Crystal; System; Theory; Remark; Result
OH-terminated α-cristobalite SiO2(101) with 4.9 single Si-OH groups per nm²; "band of the Si-O stretch of O bonded to Hf and Si (mixed with the Hf-O stretch of O bonded to Hf and Si; one mode per cell) at the reacting site before the step O-HfCl3* + MeNH2 → O-HfCl2(NHMe)* + HCl (earlier: HfCl4 binds at O-H and loses Cl as HCl), 1.6 nm² cell"; rev-vdW-DF2; not checked against measurements; IR band intensity per simulation cell (electric field along the surface normal) 370 km/mol
a-InGaZnO4 terminated by OH at an areal density of 6.9 nm⁻²; band of the antisymmetric C-H stretch of CH2 bonded to C and O (3 modes per cell) at the reacting site after the step O-H* + Si(OEt)4 → O-Si(OEt)3* + EtOH, 1.2 nm² cell; DFT-PBEsol; "not checked against measurements; one small patch, and a learned potential made the glass; the product may have lower forms; rough, from few k-points"; integrated IR absorption intensity per cell, summed over both in-plane polarisations 31 km/mol
Si3N4(0001) (β phase, clean surface); "band of the C-H stretch of CH3 bonded to two Si (the highest in wavenumber of 3 such; one mode per cell) at the reacting site after the step SiMe3(NMe2) → SiMe3* + NMe2*, 1.5 nm² cell"; DFT-PBEsol; "not checked against measurements; the product may have lower forms"; IR band intensity per simulation cell (electric field along the surface normal) 0.9 km/mol
bare monoclinic HfO2(-111); "band of the rock of CH3 bonded to N (the highest in wavenumber of 3 such; 2 modes per cell) at the reacting site after the step SiMe2(NMe2)2 → SiMe2(NMe2)* + NMe2*, 1.3 nm² cell"; DFT-PBEsol; "not checked against measurements; the product may have lower forms; rough, from few k-points"; integrated IR absorption intensity per cell, summed over both in-plane polarisations 24 km/mol
slab of Si(001) with an otherwise unterminated 2×1 surface; "band of the antisymmetric Ge-Si stretch of SiH bonded to two Ge and Si (mixed with the motion of the slab's own bonds; one mode per cell) at the reacting site after the step SiH2* → SiH* + H* (bridging neighbouring atoms of two dimers in one row (Ge and Ge)), 2.4 nm² cell"; DFT-PBEsol; "not checked against measurements; the product may have lower forms; rough, from few k-points"; integrated IR absorption intensity per cell, summed over both in-plane polarisations 56 km/mol
bare α-Al2O3(0001); "band of the antisymmetric Al-O stretch of O bonded to three Al and Mo (mixed with the Al-F stretch of F bonded to Al and Mo; the lower in wavenumber of 2 such; one mode per cell) at the reacting site after the step MoF6 → MoF5* + F*, 1.4 nm² cell"; HSE06-D3(BJ); "not checked against measurements; the product may have lower forms; less sure, as it couples to atoms that were held"; IR band intensity per simulation cell (electric field along the surface normal) 4.0 km/mol
H-covered In0.5Ga0.5P(001) 2×2 surface; "band of the P-H stretch of PH bonded to Ga, In and P (one mode per cell) at the reacting site before the step PH3(g) + H* → PH2* + H2(g) (at a surface P atom; with one H on each dimer), 1.3 nm² cell"; DFT-PBEsol; not checked against measurements; IR band intensity per simulation cell (electric field along the surface normal) 1.4 km/mol